Calculated properties

| formula | space group | system | theory | surface energy [J m-2] |
|---|---|---|---|---|
| Be6Cu7 | #139 | (1 1 0) slab | r2SCAN meta-GGA | 1.94 |